Task: estimate the r²SCAN+rVV10 result for S2Se2TeZn5 in Imm2.
Answer: computed lowest direct bandgap 1.623 eV

Task: estimate the PBEsol result for AgAu3Pd4 in R-3m.
Answer: mean density of states in a window of roughly ±0.4 eV centred on EF 0.760 states/eV per atom, highest phonon frequency at q = 0 for the cell used in the calculation 203.7 1/cm and E_mix (ref. PdAg and PdAu, both R-3m) -10.96 meV per atom